With rev-vdW-DF2, we obtain for SiPh(OMe)3 adsorbed on bare TiN(100) (coverage 0.56 per nm², intact) a closest bonding distance of adsorbate C to surface Ti of 2.31 Å.